Computed values

According to RPBE, Mg at the Σ5 (310)[001] symmetric tilt grain boundary in fcc Cu (one solute atom per 0.81 nm²) (remark: only its sign in r2SCAN was checked against measurements) has a change in ideal work of separation per segregant atom, Rice-Wang thermodynamic model, segregant remaining at its as-fractured site (negative if embrittling) of 0.33 eV.
At the GGA-PBEsol level, substitutional Cl on the Al sublattice at the (211) twin boundary in θ-CuAl2 (one impurity atom per 0.74 nm²) (remark: not checked against measurements) shows an effect of solute on work of separation, per solute atom, Rice-Wang (positive = cohesion-enhancing, negative = embrittling), ground-state solute site on either fracture surface of -2.32 eV.